{"compound": "trigonal Hg3Se2Te", "space_group": "No. 156", "method": "PET-OMat-S (machine-learned potential)", "formation energy [eV/atom]": -0.2}